## ordered Sn₀.₅Ge₀.₅Te [Pm, No. 6], aluminum-for-germanium substitution (site 2 of 2), 1 in 8
DFT-PBEsol results
substitution energy: -0.1 eV